| compound | space group | functional | mean atomic volume [A^3/atom] |
|---|---|---|---|
| Pd2SO | Fmmm | SCAN+rVV10 | 15.2 |
| Mg3HgS4 | P-43m | DFT (LDA) | 22.5 |